Simulation summary

formula & symmetry & system & theory & remark & result \\
\hline
As3 Ga7 N3 Sb1 & Imm2 & uniaxial ε_[100] = +2%, ε_⊥ = 0 & SOGGA11 & - & strain energy 2.506 meV/atom; σ_uniaxial (tensile > 0) 2.885 GPa \\
Ge4 Mn1 Ni3 Y2 & P-4m2 & -2.4% (001) biaxial strain & v2-sregTM & - & calculated E_gap 0.00 eV \\
Au1 Hg1 Sc1 & P4/mmm & fixed ScAuAg cell & PBEsol & - & calculated E_gap 0.00 eV \\
BaVMnP2 & F222 & - & r2SCAN & not the ground state; doubtful: the cell isn't fully relaxed & formation energy from the elements -1.01 eV atom⁻¹ \\
CaZrSe3 (calcium zirconium selenide) & Pnma & - & r2SCAN & - & formation energy from the elements -1.80 eV atom⁻¹ \\
Ga5Al3Se5S3 & P3m1 & at 1.5 GPa & GLLB-SC & - & reciprocal of the direction-averaged inverse hole effective mass 0.537 m_0 \\
Ca1 P2 Pd4 Si2 Y1 & P4mm & - & LDA & - & electronic density of states near the Fermi level (within about 0.2 eV) 0.389 states/eV per atom \\
In2 Mg1 P2 & P63/mmc & - & r2SCAN & - & K_0 63 GPa \\
Sc3TiPd4 & I4/mmm & - & r2SCAN & - & formation energy from the elements -0.80 eV atom⁻¹ \\
Ca1 F6 S1 & C2/m & - & MS2 & - & calculated smallest valence-to-conduction band gap at the same k-point 4.242 eV \\
PtAu2Ag4 & Cmmm & - & EAM (force field) & - & volume per atom 16.6 Å^3/atom \\
Cs1 Na2 Nb1 O4 & I-42m & - & PET-MAD-S 1.6 (machine-learned potential) & without LO-TO splitting & highest phonon wavenumber at q = 0 (without LO–TO splitting) 780 cm-1 \\